At the GGA-PBE level, the (101) LaCe surface [P4/nmm, No. 129] shows a WF of 3.0 eV.
According to GGA-PBE, the (001) SrY4In5 surface [P4/mmm, No. 123] (differently terminated) has a WF of 2.3 eV.
At the r²SCAN level, the (100) surface of rock-salt SnAs [Fm-3m] shows a WF of 4.3 eV.
According to r²SCAN, the (21-31) SrPd5 surface [P6/mmm, No. 191] has a WF of 4.2 eV.